Computed values

HISS gives the oxygen-vacancy–hydrogen complex near the interface of o-HfO2(100) grown on a-SiO2 (at a depth of 0.7 Å in orthorhombic HfO2, measured from interface 1) (remark: one site in one model; shallow levels aren't counted; the passivant doesn't stay bonded at the defect; the defect moves or rebonds away from this site; its depth differs with its charge) a thermodynamically stable charge state at EF = E_VBM of orthorhombic HfO2 of 3 e and a favoured charge state with the Fermi level at the conduction band edge of orthorhombic HfO2 of -1 e.